1. cubic TiN (Fm3̄m, cubic), compressed along the [110] axis, cell otherwise free to relax: DFT-r2SCAN Ti-N bond length (most elongated or least shortened bond) under a compressive strain of 10% 2.137 Å, Ti-N bond length (most elongated or least shortened bond) under a compressive strain of 12% 2.136 Å, Ti-N bond length (most elongated or least shortened bond) under a compressive strain of 14% 2.134 Å, Ti-N bond length (most elongated or least shortened bond) under a compressive strain of 16% 2.132 Å, Ti-N bond length (most elongated or least shortened bond) under a compressive strain of 18% 2.124 Å